Compound, Space group, Method, Calculated band gap of the insulating spin channel [eV]
PaUS₄, No. 141, r2SCAN meta-GGA, 2.06
EuTi(PO₄)₂, No. 5, r2SCAN meta-GGA, 3.81
K₃NaU₂S₆, No. 12, r2SCAN+rVV10, 3.33
Cu3CrSe4, P-43m, r2SCAN meta-GGA, 1.65
Ba₂Zn₂Ga₂Cr₇Sn₂O₂₂, No. 164, r2SCAN+U, 2.88
CaMn₈S₁₆, No. 164, r2SCAN+rVV10, 0.91
Na₅Cu₃(PO₄)₄, No. 2, r2SCAN meta-GGA, 1.67
Rb₃Pu₂ZrSe₆, No. 12, r2SCAN+rVV10, 2.32